DFT results

When Li2(BF4)F (P-1) is calculated with DFT-r2SCAN, the density is 2.39 g/cm³, the energy above competing phases is 47 meV/atom and the cohesive energy is 4.84 eV/atom.
We ran DFT-r2SCAN on Ca2Mg2Cd (I4/mmm) and found that its density is 2.85 g/cm³, its energy above competing phases is 38 meV/atom, its cohesive energy is 1.92 eV/atom and its states at Fermi level is 0.55 per eV per atom.
We ran DFT-r2SCAN on RuYGe (P4/nmm) and found that its density is 7.33 g/cm³, its energy above competing phases is 46 meV/atom, its cohesive energy is 5.53 eV/atom and its states at Fermi level is 0.62 per eV per atom.
We ran DFT-r2SCAN on Mo3Ti2S10 (P3m1) and found that its density is 4.03 g/cm³, its energy above competing phases is 32 meV/atom, its cohesive energy is 4.86 eV/atom and its states at Fermi level is 0.09 per eV per atom.
When Cd3(BO3)2 (cadmium orthoborate) (Pnnm) is calculated with DFT-r2SCAN, the density is 5.83 g/cm³, the energy above competing phases is -11 meV/atom and the cohesive energy is 4.89 eV/atom.
When Li3OF (R-3m) is calculated with DFT-r2SCAN, the density is 2.14 g/cm³, the energy above competing phases is 35 meV/atom and the cohesive energy is 4.10 eV/atom.
We ran DFT-r2SCAN on Tl4As2O7 (P-3m1) and found that its density is 7.63 g/cm³, its energy above competing phases is 16 meV/atom and its cohesive energy is 3.81 eV/atom.
We ran r2SCAN+rVV10 on Ag2PtCl6 (silver hexachloroplatinate(IV)) (P-31m) and found that its density is 5.28 g/cm³ and its cohesive energy is 2.94 eV/atom.
We ran DFT-r2SCAN on TaBiBrF7 (P1) and found that its density is 5.65 g/cm³, its energy above competing phases is 33 meV/atom and its cohesive energy is 4.63 eV/atom.
We ran DFT-PBE on Mo2AuGeC (P3m1) and found that its density is 10.73 g/cm³, its energy above competing phases is 129 meV/atom, its cohesive energy is 5.43 eV/atom and its states at Fermi level is 0.59 per eV per atom.
We ran DFT-r2SCAN on IrBaLiH6 (R3m) and found that its density is 4.94 g/cm³, its energy above competing phases is 16 meV/atom and its cohesive energy is 3.36 eV/atom.
We ran DFT-PBE on V2TiC (I4/mmm) and found that its density is 5.40 g/cm³, its energy above competing phases is 81 meV/atom, its cohesive energy is 6.34 eV/atom and its states at Fermi level is 1.08 per eV per atom.